Computed values

| Crystal | Space group | System | Method | Remark | ⁹¹Zr Fermi contact term A_iso [MHz] |
|---|---|---|---|---|---|
| HfZrO4 | Pc | La on Hf's site next to Sc on Hf's site, polar orthorhombic phase, Hf and Zr in alternate (001) planes, charge -1, spin 1/2, about C1 symmetry, nucleus: Zr with 7 O at 2.03 to 2.30 Å, 3.96 Å from the atom with the most spin | r²SCAN on HSE06 geometries | this charge is never the stable one; the isotropic part is numerically unsure by about 3 MHz; the isotropic part lacks core polarization; in a test radical the isotropic part was over 25% off the all-electron value | -17.7 |
| monoclinic ZrO2 | P21/c | Nb on Zr's site next to Sr on Zr's site, charge 0, spin 1/2, about C1 symmetry, nucleus: Zr with 7 O at 1.98 to 2.49 Å, 2.1 Å from the atom with the most spin | HSE06 | this charge is never the stable one; the isotropic part is numerically unsure by about 3 MHz; the isotropic part lacks core polarization | 15.2 |